Calculated properties

sapphire (alumina), hydrogen-oxygen pair (Hᵢ–Oᵢ), q = -1, point group C1; RPBE at r²SCAN's lattice; defect bond length d_H-O from a single-k-point calculation in the 80-site supercell: 1.007 Å; H···O separation between the defect's hydrogen atom and the nearest acceptor it points towards in the 80-site cell with a single k-point: 1.363 Å; average O–Al bond length (3 bonds of the defect O, 80-site supercell, single k-point): 1.875 Å
wurtzite zinc oxide, copper-hydrogen pair (Cu_Zn–Hᵢ), defect charge 0, Cs point symmetry; DFT-r2SCAN; H-O bond distance at the defect site: 0.986 Å; H...O separation between the hydrogen of the defect and the closest acceptor it points towards: 2.455 Å; total spin moment m_spin: 0 μ_B
monoclinic HZO [Pc, #7], titanium-hydrogen pair (Ti_Hf–Hᵢ), polar o-phase, Hf/Zr on alternating (001) planes, q = +1, defect point group C1; PBEsol at r²SCAN's lattice; H-O bond distance at the defect site: 0.988 Å; H...O separation between the hydrogen of the defect and the closest acceptor it points towards: 2.075 Å
m-hafnium oxide, magnesium-hydrogen pair (Mg_Hf–Hᵢ), q = -1, point group C1; RPBE at r²SCAN's lattice; H-O bond distance at the defect site: 1.008 Å; H...O separation between the hydrogen of the defect and the closest acceptor it points towards: 1.646 Å
InGaZnO4 [P2/m], Zn on Ga's site next to interstitial H, Ga and Zn ordered in rows, charge 0, Cs symmetry; HSE06 at r²SCAN's lattice; H-O bond distance at the defect site: 0.968 Å; H...O separation between the hydrogen of the defect and the closest acceptor it points towards: 1.886 Å